Calculated properties

* PbTe₂ [I4/mcm, No. 140], (112) surface: r²SCAN+rVV10 surface energy 0.3 J/m²